Bi2AsS2 (No. 12)
functional: HSE06
computed largest gap near EF: 0.770 eV
computed energy of the lowest unoccupied state relative to the highest occupied state: 0.770 eV

Ga2InP3 (No. 146), neutral point defect P_Ga (site 1 of 2), 24-atom simulation cell
functional: PBEsol+D3
computed largest gap near EF: 0.424 eV
computed energy of the lowest unoccupied state relative to the highest occupied state: 0.031 eV